Simulation summary

Co2PdSe4 [Fd-3m] by r2SCAN → Co–Se nearest-neighbor distance 2.38 Å, Pd–Se nearest-neighbor distance 2.43 Å
Sc2InSb [I-4m2, No. 119] by r2SCAN → Sc–In nearest-neighbor distance 2.98 Å, Sc–Sb nearest-neighbor distance 2.98 Å
CaPd4P2 [P42/mnm, No. 136] by r2SCAN → Pd–P nearest-neighbor distance 2.44 Å, Ca–P nearest-neighbor distance 2.99 Å
CuNiSe2 [P-1, No. 2] by r2SCAN → Cu–Se nearest-neighbor distance 2.35 Å, Ni–Se nearest-neighbor distance 2.36 Å
CeTl2Sn [P4/mmm, No. 123] by r2SCAN → Ce–Sn nearest-neighbor distance 3.35 Å, smallest thallium–thallium separation d_min 3.35 Å
KCaCrCl6 [P-31c] by r2SCAN+U+rVV10 → Cr–Cl nearest-neighbor distance 2.37 Å, Ca–Cl nearest-neighbor distance 2.72 Å, K–Cl nearest-neighbor distance 3.07 Å
HfFeGe2 [Pbam, No. 55] by r2SCAN → Fe–Ge nearest-neighbor distance 2.43 Å, smallest germanium–germanium separation d_min 2.50 Å, Hf–Ge nearest-neighbor distance 2.73 Å
BaPtAuAl5 [Imm2, No. 44] by r2SCAN → Pt–Al nearest-neighbor distance 2.38 Å, Au–Al nearest-neighbor distance 2.45 Å, Ba–Au nearest-neighbor distance 3.44 Å
NaGa(SeO4)2 [C2/m] by r2SCAN → Se–O nearest-neighbor distance 1.60 Å, Ga–O nearest-neighbor distance 1.93 Å, Na–O nearest-neighbor distance 2.40 Å
C18H15N3O [P21, No. 4] by r2SCAN+rVV10 → C–H nearest-neighbor distance 1.08 Å, smallest carbon–carbon separation d_min 1.21 Å, smallest nitrogen–nitrogen separation d_min 1.30 Å, C–N nearest-neighbor distance 1.34 Å, C–O nearest-neighbor distance 1.35 Å
LiEu4Ti3O12 [P-1, No. 2] by r2SCAN → Ti–O nearest-neighbor distance 1.88 Å, Li–O nearest-neighbor distance 2.07 Å, Eu–O nearest-neighbor distance 2.30 Å
Sr2B5O9(OH)·H2O [P1, No. 1] by r2SCAN → H–O nearest-neighbor distance 0.96 Å, B–O nearest-neighbor distance 1.36 Å, Sr–O nearest-neighbor distance 2.50 Å